K<sub>3</sub>Pa<sub>2</sub>UN<sub>6</sub> [C2/m] was studied in r²SCAN, where its largest magnetic moment from the spin density integrated over an atomic sphere equals 0.93 Bohr magnetons. Within r²SCAN, V<sub>4</sub>Cr<sub>3</sub>Al [P4/mmm] is found to have a V atomic magnetic moment μ(V) of -0.90 Bohr magnetons.